Calculated properties

[a search for hops corrected by DFT (r²SCAN+U+rVV10 and a learned potential, which alone relaxed some or all structures)] FeRb₃Cl₅ (space group I422): 3D percolation barrier for vacancy-mediated Cl migration = 1.109 eV